1. hafnium zirconium oxide HfZrO4 [Pc], W substitutional on Hf paired with a C substitutional on O, polar orthorhombic phase, Hf and Zr in alternate (001) planes, charge -1, spin 1/2, on the O site with 1 Hf and 2 Zr at a mean 2.11 Å, about C1 symmetry, nucleus: Zr with 6 O at 2.05 to 2.25 Å and 1 C at 2.22 Å, 3.17 Å from the atom with the most spin: PBEsol on HSE06 geometries (remark: not checked against measurements) ⁹¹Zr nuclear quadrupole coupling constant (NQCC) 31.2 MHz
2. zircon (ZrSiO4), Y substitutional on Zr paired with an Al substitutional on Si, charge -1, spin 1/2, about Cs symmetry, nucleus: Zr with 8 O at 2.11 to 2.28 Å, 2.28 Å from the atom with the most spin: hybrid DFT (HSE06) ⁹¹Zr nuclear quadrupole coupling constant (NQCC) -16.6 MHz, EFG asymmetry parameter η 0.39, Voronoi spin population of the atom -0.012 electrons, s contribution to the site's PAW-sphere spin magnetisation -0.002 electrons, p contribution to the site's PAW-sphere spin magnetisation -0.001 electrons, d contribution to the site's PAW-sphere spin magnetisation -0.009 electrons
3. monoclinic ZrO2, W substitutional on Zr, charge +1, spin 1/2, about C1 symmetry, nucleus: Zr with 7 O at 2.05 to 2.27 Å, 3.44 Å from the atom with the most spin: r2SCAN on HSE06 geometries (remark: not checked against measurements) ⁹¹Zr nuclear quadrupole coupling constant (NQCC) -25.4 MHz